According to harmonic transition-state theory on optB88-vdW//rev-vdW-DF2, the reaction Cu(hfac)(cod)* + H* → Cu(cod)* + Hhfac* on Al/Cu-terminated η2-CuAl(001) (axes b < c < a) (Hhfac: hexafluoroacetylacetone (enol), cod: 1,5-cyclooctadiene, hfac: hexafluoroacetylacetonate) (remark: the same calculation in rev-vdW-DF2 missed its lab check on barriers; a lower path, on which other bonds change too, may exist; the path's real top is probably higher; probably too high; only an estimate, as no saddle converged) has a 300 °C reverse rate constant per site at unit coverages, log10(k/s⁻¹) of 1.0. According to r2SCAN+rVV10, the removal of one surface atom as GeF(g) on Ge(100) 2×1 with both atoms of every dimer bearing one Cl, and F in place of 4.7 Cl per nm² (1.28 nm^2 surface supercell) (remark: not checked against measurements; an upper bound) has an energy of removal at the most favourable site found, using surface ligands where any are needed of 4.36 eV. According to r2SCAN, an In atom (with a share of the trapped electrons; neighbours O at 2.25, 2.26, 2.26 and 2.36 Å; nearest metal Zn at 3.04 Å; 1.9 Å from the defect) at an O vacancy with one H 2.6 Å away (charge -1; as H on metal; the missing O was bonded to 3 In; the metals nearest to the vacant site are In at 1.9 Å, In at 2.2 Å, In at 2.3 Å, In at 2.9 Å and Zn at 3.2 Å) in amorphous In-Ga-Zn oxide (In:Ga:Zn = 10:1:1) (remark: such values missed their lab check, which had only other elements; a learned potential made the glass; it may ionize in a larger cell; metals trap two of the electrons, and in HSE06 such forms are almost never as stable as charge +1) has a C_Q (e²qQ/h) of ¹¹⁵In of -198 MHz and an asymmetry ηQ of the quadrupole coupling tensor of 0.83. According to r2SCAN molecular dynamics, one impact of a neutral 35 eV Ar atom on Cl-terminated Si0.5Ge0.5(100)-(2×1) (one Cl per dimer atom) (along the surface normal, aimed 0.1 Å off the midpoint of the widest opening between the top atoms, line of flight 1.85 Å from Ge 1.2 Å down and 0.23 Å from Ge 2.5 Å down from the top, substrate at 0 K) (remark: one trajectory, not a mean) has a distance of closest approach between the projectile and any Cl atom of 2.64 Å, a distance of closest approach between the projectile and any Ge atom of 1.46 Å, a distance of closest approach between the projectile and any Si atom of 3.20 Å, a largest recoil energy imparted to any one silicon atom of the target of 1.05 eV, a largest recoil energy imparted to any one germanium atom of the target of 20.50 eV and a largest recoil energy imparted to any one chlorine atom of the target of 0.16 eV. At the r2SCAN level, fluorine substituting for oxygen in amorphous indium gallium zinc oxide (In:Ga:Zn = 2:3:1) (remark: a learned potential made the glass; not checked against measurements; some of the neutral vacancies are shallow in r2SCAN, and may ionise in a larger cell) shows a standard deviation over sites of the Fermi level, counted upwards from the conduction band minimum, at which the ion takes two electrons and parts into a neutral O vacancy and a distant ion (charge +1) of 0.28 eV. At the r2SCAN+rVV10 on r2SCAN geometries level, one impact of a neutral 5 eV Cl atom on single-layer WS2 (incident along the normal, aimed at a point 0.1 Å from the highest W atom, on a line that passes 1.77 Å from S at the top and 1.80 Å from S at the top, slab at 0 K, at the moment of the greatest force on the projectile) (remark: not checked against measurements; one trajectory, not a mean) shows a potential energy referenced to the undisturbed surface and a distant projectile of 3.39 eV. At the r2SCAN+rVV10 level, one N2 molecule in BSG dielectric containing four boron atoms per 15 silicon atoms (represented by Si30B8O72) (static, min.-energy site, 1 cell, d(center–nearest atom) = 3.4 Å in pristine glass, min. contact d(N···O) = 3.21 Å) (remark: the glass is a bond-switching model) shows a QTAIM charge of the molecule of -0.01 e, a separation of the bonded atoms in the molecule of 1.112 Å, a maximum atomic displacement of the glass of 0.02 Å and a glass strain energy of 0.00 eV. At the G0W0@ωB97X-D3(BJ)//ωB97X-D3(BJ) level, gaseous WOF4(NHMe2) (name: (dimethylamine)tetrafluorooxotungsten) (remark: not checked against measurements) shows an IE of occupied level 13, numbered from the top with degenerate levels merged of 17.3 eV, an IE of occupied level 14, numbered from the top with degenerate levels merged of 17.5 eV, an IE of occupied level 15, numbered from the top with degenerate levels merged of 17.8 eV, an IE of occupied level 16, numbered from the top with degenerate levels merged of 18.2 eV, an IE of occupied level 17, numbered from the top with degenerate levels merged of 22.3 eV and an IE of occupied level 18, numbered from the top with degenerate levels merged of 24.1 eV. At the rev-vdW-DF2 level, the band of the bend of OH bonded to Ru (one mode per cell) at the reacting site after the step O-Ru(C5H5)* + H2O + H2O → O-Ru(OH)* + CpH + H2O (earlier: RuCp2 binds at O-H and loses Cp as CpH) on α-cristobalite SiO2(101) with a single-silanol density of 4.9 nm⁻² (supercell cross-section 1.6 nm²) (remark: not checked against measurements; the product may have lower forms) shows an IIR per cell (E ⊥ surface) of 9.0 km/mol. At the TASK on r2SCAN geometries level, R3m InGaZnO4 with Ti substituted for 4% of the Zn atoms (4.9×10²⁰ cm⁻³) (Ga and Zn on separate crystal planes, periodically arranged neutral dopants, cell fixed to the undoped r2SCAN one, spin-orbit interaction omitted) (remark: the same calculation in HSE06 missed its lab check) shows a m_opt,∥c (undoped host, RBA, matched electron concentration) of 0.444 m₀ and a m_opt,⊥c (undoped host, RBA, matched electron concentration) of 0.415 m₀. According to harmonic transition-state theory on RPBE//rev-vdW-DF2, the dissociation of adsorbed Mo(CO)6 into adsorbed Mo(CO)5 and CO on the Si-terminated Mo5Si3(110) surface has a log₁₀ of the surface reaction probability per collision from the gas phase at 300 °C of -19.2. According to r2SCAN, an extra Sr atom in amorphous sp²-bonded BN (q = +2, mean over supercells) (remark: not checked against measurements; the glass is a bond-switching model; the glass settles at the lowest site, which raises the barrier) has a migration barrier over 10 Å from the lowest-energy site of 2.96 eV. At the PBEsol level, random substitution of aluminum by cobalt in Al (Fm-3m) (concentration of 12.0 per 100 lattice sites, magnetic moments initialized parallel) shows a crystal density of 3.43 g/cm3 and a volume dilatation referred to a perfect lattice of as many sites (uncertain by no less than 0.5 percentage points) of -8.0 %. At the HSE06 level, silicon at the hafnium position neighboring nitrogen at the oxygen position in HfZrO4 (Pc) (polar orthorhombic phase, Hf and Zr in alternate (001) planes, charge +2, spin 1/2, on the O site with 2 Hf and 2 Zr at a mean 2.19 Å, about C1 symmetry, nucleus: O with 1 Si at 1.64 Å, 1 Hf at 2.16 Å and 1 Zr at 2.41 Å, 2.54 Å from the atom with the most spin) shows a smallest-magnitude principal value of the ¹⁷O hyperfine tensor of -1.64 MHz, an intermediate-magnitude principal value of the ¹⁷O hyperfine tensor of -1.91 MHz, a largest-magnitude principal value of the ¹⁷O hyperfine tensor of -10.8 MHz and an A_iso^core(¹⁷O) of 2.15 MHz. According to HSE06 on r2SCAN+rVV10 geometries, As-doped layered hexagonal AlN, held flat, with As on 4.17% of anion sites (fully relaxed Al48N46As2 supercell) (remark: this method missed its lab check) has a calculated electronic band gap (counting any defect levels) of 3.34 eV. According to PBEsol, random substitution of tantalum by tungsten in Ta (Im-3m) (concentration of 25.0 per 100 host sites) has a d_min(W–W) of 2.71 Å, a smallest separation between any tungsten atom and its nearest tantalum neighbour of 2.73 Å and a d_min(Ta–Ta) of 2.76 Å. According to DD-RSH-CAM, manganese at the barium position in tetragonal BaTiO3 (P4mm) (remark: the perfect host is probably unstable at 0 K) has a shortest Mn–O bond length, q = +2 of 1.84 Å, a Mn off-site displacement, q = +2 of 1.31 Å, a shortest Mn–O bond length, q = +1 of 1.88 Å, a Mn off-site displacement, q = +1 of 1.37 Å, a shortest Mn–O bond length, q = 0 of 2.13 Å and a Mn off-site displacement, q = 0 of 0.91 Å. According to PBEsol on HSE06 geometries, yttrium at the aluminum position neighboring scandium at the aluminum position in w-AlN (charge -1, spin 1/2, about C1 symmetry, nucleus: Sc with 4 N at 2.04 to 2.11 Å, part of the defect and with the most spin) (remark: not checked against measurements; the sign means little, as η is near 1) has a ⁴⁵Sc quadrupolar coupling constant CQ of -14.3 MHz. According to r2SCAN, α-Ga2O3 (R-3c) with Hf on 6.25% of the Ga sites (2.6×10²¹ cm⁻³) (periodic array of neutral dopants, at the undoped r2SCAN lattice, no spin-orbit coupling) (remark: not checked against measurements) has an electron Fermi energy (EF − Ec) with the donors replaced by host atoms and their electrons compensated by jellium of 1.813 eV. According to HISS + one-dimensional multiphonon theory with HSE06 coupling, the oxygen self-interstitial in β-Ga2O3 (C2/m) (total spin moment of 1 μB in the +1 charge state and 0 μB in the 0 charge state) (remark: the host also self-traps holes; from an extrapolated curve; such values missed their lab check badly, and real capture can be far faster) has a hole-capture cross section of the 0 charge state at 300 K, direct multiphonon process of 1.7e-15 cm². At the HSE06-D3//r2SCAN+rVV10 level, MoCl5 on 4H-polytype SiC(0001) whose top Si atoms each carry one H (molecularly adsorbed at 1.02 per nm²) (remark: not checked against measurements; the gap nearly closes, so it's sensitive to the cell and method) shows an adsorption energy (negative if bound) of -0.57 eV. According to optB86b-vdW on r2SCAN geometries, interstitial Nb in Ni2Si (Pnma) (remark: not checked against measurements; the whole cell distorts, so it may depend on the cell's size; it pushes an atom of Ni off its site) has an E_sol(Nb) vs. bulk Nb of 3.46 eV. At the rev-vdW-DF2//r2SCAN+rVV10 level, the etch step (*Si)2(*SiH)Si(NH2) + HF(g) + HF(g) → (*Si)(*SiH)SiF(NH2) + *SiH + HF(g) (HF breaking the Si-Si back bond, with a second HF as the proton's relay) on NH2/H-terminated Si(100)-(2×1) (one of each per dimer, all NH2 on one side of the row) (supercell cross-section 1.18 nm²) (remark: r2SCAN+rVV10 missed its lab check on barriers; a higher saddle may lie on the way; a lower path may exist; the relay never takes the proton) shows an activation energy Ea with respect to the adsorbed reactant state of 2.05 eV, a ΔETS vs. isolated reactants of 0.42 eV and an energy barrier for the reverse reaction, starting from an intermediate of 1.46 eV. According to RPBE//rev-vdW-DF2, the reaction SiHCl3* → SiHCl2* + Cl* on Si-terminated Mo3Si(110) precovered with 3.7 PF3 per nm² (1.35 nm² cell) (remark: a lower path, on which other bonds change too, may exist; the reactant is unbound in this method, so this means little) has a barrier height from the adsorbed reactant to the transition state of 0.99 eV. According to HSE06 on r2SCAN geometries, an O atom (bonded to 2 In and 1 Ga at 1.84 to 2.20 Å) in amorphous indium-gallium oxide (2:1 In:Ga) (pristine, quenched model 6) (remark: such values missed their lab check; a learned potential made the glass) has a ¹⁷O quadrupolar coupling constant C_Q of 3.76 MHz. At the PBE0-D3(BJ)/SMD//B3LYP-D4 level, the wet-etch step in which water, helped by H3PO4, breaks the Si-O bond of Si(OH)2F-OH in aqueous solution (3 additional explicit water molecules, 1 M etchant, associative mechanism) (remark: this method missed its lab check) shows a relative Gibbs energy of the pre-reactive complex (25 °C, separated reactants as zero) of 7.5 kJ mol⁻¹, a ΔG‡(TS1) vs. separated reactants (Si–O formation, 25 °C) of 35.5 kJ mol⁻¹, a relative free energy ΔG of the adduct IM1 at 25 °C (separated reactants taken as zero) of 31.5 kJ mol⁻¹, a G_rel of intermediate 2 (adduct, 25 °C, reference: reactants at infinite separation) of 44.2 kJ mol⁻¹, a free energy of the H-transfer transition state TS3 relative to the isolated reactants at 25 °C of 48.3 kJ mol⁻¹ and a free energy of adduct intermediate IM3 with respect to the isolated reactants at 25 °C of 31.4 kJ mol⁻¹. According to r2SCAN, an O atom (bonded to 1 Ga and 3 Zn at 1.84 to 2.11 Å) (the lower in coupling of 2 such) in amorphous Ga-Zn oxide (Ga:Zn = 1:1) (defect-free, quenched sample 7) (remark: such values missed their lab check; a learned potential made the glass) has a ¹⁷O quadrupolar coupling constant C_Q of -2.65 MHz and an asymmetry ηQ of the quadrupole coupling tensor of 0.82. At the PBE0-D3(BJ)/SMD//B3LYP-D4 level, the HF-mediated cleavage, with HCl, of the Si–N bond in the SiO_xN_y cluster Si(OSiH3)3–NHSiH3 in aqueous solution (microsolvated by 3 additional H2O, c(preassociated etchant) = 1 mol/L, associative path) (remark: this method missed its lab check; the change with temperature is unreliable; ωB97M-V's Si-N barriers are far below those from measured etch rates) shows a log10 of the per-bond transition state theory rate in s⁻¹ at 80 °C with 1 M preformed etchant complex of 4.8. At the HSE06 level, a near-interface C vacancy, SiO2 on the polar faces of 4H SiC, model no. 3 (in 4H-SiC, 3.8 Å from Si-face SiO2/4H-SiC(0001) interface 1, site coordinated by 4 Si) (remark: one site in one model) shows a total spin magnetization in charge state -1 of 1 μ_B, a minimum Si–Si distance across the vacancy (q = -1) of 2.56 Å and a max. Hirshfeld spin per atom (Si, q = -1) of 0.20 μ_B. At the HSE06 level, Ru on Ga's site in zinc-blende GaP (F-43m) (charge -1, spin 1, about C3v symmetry, nucleus: Ga with 4 P at 2.34 to 2.37 Å, 3.85 Å from the atom with the most spin, mean of 6 alike) (remark: the ground state is unsure) shows a local spin population from Voronoi analysis of 0.029 electrons, a s-orbital spin population in the atom's PAW sphere of 0.008 electrons, a PAW-sphere p spin population of the atom of 0.009 electrons and a d-orbital spin population in the atom's PAW sphere of 0.007 electrons. At the HSE06 level, a vacancy neighboring substitutional magnesium in C (Fd-3m) (total spin moment of 1 μB in the +1 charge state and 0 μB in the 0 charge state) (remark: the spin is unsure; may be a broken-symmetry spin state; such barriers missed their lab check, and real ones can be far lower) shows a Marcus hole-capture barrier, q = 0 of 0.11 eV. According to ωB97X-D3(BJ), the gas-phase proton-transfer reaction HfI4 + CH3CH2OH → Hf(CH3CH2O)I3 + HI has a reaction entropy ΔSr (298 K, 1 bar) of 3.6 J/(mol K) and a zero-point vibrational energy contribution to the heat of reaction of -12.6 kJ mol⁻¹.